{"formula": "normal Si–Si bond in the vicinity of the Si(001)-SiO₂ interface (model no. 3)", "case": "1.6 Å into the Si from interface 1, total charge 0, reaction: Si-Si + H2S → Si-SH + H-Si", "xc": "r2SCAN+rVV10", "remark": "one path at one site in one model; an end point may not be fully relaxed; the products have a lower arrangement; not checked against measurements", "reaction energy (final less initial state) [eV]": 1.06}